First-principles data

SnPtS4 (C2/m, no. 12), freestanding sheet, 1-layer-thick film; PET-MAD-S 1.6+D3(BJ) (machine-learned potential); energy of cleavage: 0.4 J/m²
ZrTa2C3 (P-3m1, no. 164), substitutional vanadium impurity at the Zr site, 1 in every 4 substituted; vdW-DF-cx (remark: doubtful: it includes the strain energy of another functional's geometry); ΔE_sub: 1.7 eV
zinc-blende HgSe, (110) surface plane, 13.1 Å thin film; DFT (PBEsol); electron affinity: 5.0 eV
Bi2InSbTe6, freestanding sheet; PBE+D3(BJ) (remark: doubtful); ionisation energy: 5.1 eV
BiSbS3 (C2/m, no. 12), freestanding sheet, 2L; PBE+D3(BJ); electron affinity: 5.0 eV
GaBN2 (P3m1, no. 156), (11-20) surface plane, 4.3 Å thin film; DFT (PBEsol); ionisation energy: 5.2 eV
ordered InSe0.75S0.25 (P3m1, no. 156), substitutional Zn impurity at the In site (site 2 of 4), 1 in every 16 substituted; PBE+D3(BJ); lattice constant a: 4.006 Å; c: 16.14 Å; ⟨d⟩ from the doped site to its 4 NNs: 2.516 Å; relative variation of the volume per atom: -1.723 %
SrAl2Si2 (P-3m1, no. 164), (11-20) surface plane, 12.5 Å thin film; WC; ionisation energy: 3.5 eV
gamma-Ge3N4; r2SCAN meta-GGA; calculated maximum bandgap in the neighbourhood of the Fermi energy: 2.629 eV; calculated HOMO-LUMO energy gap ΔEHL: 2.629 eV
orthorhombic LaScO3 (Pnma, no. 62), substitutional Bi impurity at the La site, 1 in every 8 substituted; PET-OMAD-S (machine-learned potential); ΔE_sub: 3.8 eV
W5Mo2 (C2/m, no. 12), (001) surface plane, 15.8 Å thin film; DFT (PBE); work function φ: 3.9 eV
HfZr2TiS8 (Amm2, no. 38), freestanding sheet, 2L; DFT-LDA (remark: doubtful); ionisation energy: 6.3 eV
NiFe, (001) slab, ~9 Å thick ({10-10} of the parent hexagonal lattice), outermost Fe replaced by Mn; DFT (PBEsol); net magnetic moment μ: 1.8 μ_B/atom
MgLa2Ni2 (P4/mbm, no. 127), substitutional Zn impurity at the Ni site, 25% Zn-doped; r2SCAN meta-GGA; DOS near EF (about ±0.4 eV): 0.755 states/eV per atom
MgZnO2 (P-4m2), Cu substituting for Mg, 1 in 8; DFT-LDA; ΔE_sub: 5.2 eV
MoSiC2 (R3m, no. 160), substitutional Ga impurity at the Si site, 1 in every 7 substituted; DFT (PBEsol); lattice constant a: 3.124 Å; c: 16.51 Å; ⟨d⟩ from the doped site to its 4 NNs: 2.044 Å; relative variation of the volume per atom: 1.260 %
t-ZrO2, (100) surface plane, 10.8 Å thin film; r2SCAN meta-GGA; electron affinity: 2.0 eV; vs lab value: ZrO2 (phase not stated): electron affinity = 2.4 eV
Al2SbAs (P-4m2); DFT (PBE) (remark: doubtful: the k-mesh, or the interpolation on it, may be too coarse); static k value: 13
In3Ga5Al2Sb10 (Pm, no. 6); HSE06 hybrid DFT (remark: doubtful: it includes the strain energy of another functional's geometry); E_mix (ref. Ga4AlSb5 and In4AlSb5, both Cm): 7.724 meV atom⁻¹
WGeSi (I4mm, no. 107), (110) surface plane, 9.3 Å thin film; optB86b-vdW (remark: doubtful: it includes the strain energy of another functional's geometry); E_surf: 2.3 J/m²
CsKS (F-43m, no. 216), (110) surface plane, 13.7 Å thin film; r2SCAN meta-GGA; ionisation energy: 3.3 eV
ZrCuSiP (P4/nmm), (100) surface, 3.6 Å film; DFT-LDA (remark: doubtful: it includes the strain energy of another functional's geometry); E_surf: 2.1 J/m²
wurtzite MgTe (P63mc, no. 186), (11-20) surface plane, 4.6 Å thin film; DFT (PBE); electron affinity: 3.0 eV
NbTi3O8 (Cmmm); GFN1-xTB (tight binding); DOS near EF (about ±0.4 eV): 0.603 states/eV per atom
ordered GeTe0.5Se0.5 (Pmc21, no. 26); rev-vdW-DF2; lattice constant a: 4.078 Å; b lattice parameter: 4.401 Å; c: 11.60 Å; ρ: 5.612 g/cm^3; mean NN distance: 2.636 Å; average layer spacing d_avg: 5.801 Å
BiSbTe3 (P2/m, no. 10), freestanding sheet, 1-layer-thick film; PBE+D3(BJ); hole eff. mass (directional harmonic avg.): 0.254 m₀
InAl2Sb3 (P3m1, no. 156), neutral Sb-on-In antisite defect, 24-atom host supercell, chemical potentials taken from the elemental phases; DFT (PBEsol) (remark: doubtful: it includes the strain energy of another functional's geometry); ΔEf: 1.5 eV
TiMo3N2 (Imm2); r2SCAN meta-GGA; lattice constant a: 4.239 Å; b lattice parameter: 4.261 Å; c: 7.924 Å; ρ: 8.441 g/cm^3; mean NN distance: 2.092 Å; separation of the closest pair of atoms: 2.059 Å
CuAg2TaS2Te2 (Cmm2, no. 35); PBE0; calculated band gap Eg: 2.9 eV
Si2CGe (P3m1, no. 156), neutral Si-on-C antisite defect, 36-atom host supercell; DFT-LDA; DOS near EF (about ±0.4 eV): 0.207 states/eV per atom
3R-CuInO2, (11-20) surface plane, 5.0 Å thin film; revPBE; calculated band gap Eg: 0.4 eV
Ga3AlAs4 (P3m1); PET-OMAD-S (machine-learned potential); V/N: 23 Å^3/atom